Computed values

Within hybrid DFT (HSE06), Lu on Hf's site next to Y on Hf's site in monoclinic HfO2 in P21/c (remark: the host may rearrange around Lu_Hf–Y_Hf(+1); the host may rearrange around Y_Hf(+1)) is found to have an E_bind for Lu_Hf× + Y_Hf• -> (Lu_Hf–Y_Hf)• (energy cost of separating the pair) of 1.13 eV.